Simulation summary

compound & case & theory & remark & σ11 for bulk material strained to match the film (axis 1 along the 4.96 Å in-plane cell edge, tension positive) [GPa] & in-plane σ_bulk perpendicular to the 4.96 Å cell edge at the same strain (σ > 0 in tension) [GPa] & absolute off-diagonal in-plane stress σxy of the equally strained bulk crystal (x ∥ 4.96 Å lattice vector) [GPa] & surface stress component parallel to the 4.96 Å lattice vector (positive = tensile) [N/m] & tension-positive surface stress at right angles to the cell's 4.96 Å side [N/m] & magnitude of the surface stress fxy (x along the 4.96 Å cell edge) [N/m] \\
\hline
slab model of the orthorhombic Pca21 Hf0.5Zr0.5O2 (100) surface (free-standing, 6 cation layers) & polarization along c, alternating Hf/Zr cation planes, biaxially strained by -1.5%, bare surfaces & r2SCAN+rVV10 & not checked against measurements & -6.33 & -6.46 & 0.02 & 0.73 & 0.46 & 5.40 \\
a free-standing (010) film of 6 cation layers cut from polar orthorhombic (Pca21) HfO2 & polar axis c, at -1.5% biaxial strain, bare & r2SCAN+rVV10 & not checked against measurements & -6.73 & -6.95 & 0.01 & 3.86 & 4.62 & 0.02 \\